First-principles data

Q: What does SevenNet-l3i5 (machine-learned potential) give for MgCd4STe4 [I-4m2, #119]?
A: The Voigt–Reuss–Hill shear modulus is 12.41 GPa, the Hill Young's modulus EH is 33.52 GPa, the elastic tensor component C11 is 58.41 GPa, the elastic tensor component C12 is 22.15 GPa, the elastic tensor component C13 is 32.32 GPa and the elastic tensor component C33 is 45.80 GPa.

Q: What does PET-OMat-S (machine-learned potential) give for AgCo4 [I4/m, #87]?
A: The Voigt–Reuss–Hill shear modulus is 59.49 GPa, the Hill Young's modulus EH is 158.8 GPa, the elastic tensor component C11 is 226.4 GPa, the elastic tensor component C12 is 111.2 GPa, the elastic tensor component C13 is 139.5 GPa and the elastic tensor component C33 is 204.9 GPa.

Q: What does PET-MAD-S 1.6 (machine-learned potential) give for NaLiRaSnS4 [I-4, #82]?
A: The Voigt–Reuss–Hill shear modulus is 16.69 GPa, the Hill Young's modulus EH is 43.08 GPa, the elastic tensor component C11 is 66.93 GPa, the elastic tensor component C12 is 20.86 GPa, the elastic tensor component C13 is 24.77 GPa and the elastic tensor component C33 is 41.06 GPa.

Q: What does DFT (r2SCAN) give for ScSF [P4/nmm, #129]?
A: The Voigt–Reuss–Hill shear modulus is 64.34 GPa, the Hill Young's modulus EH is 165.3 GPa, the elastic tensor component C11 is 205.6 GPa, the elastic tensor component C12 is 97.53 GPa and the elastic tensor component C13 is 83.84 GPa.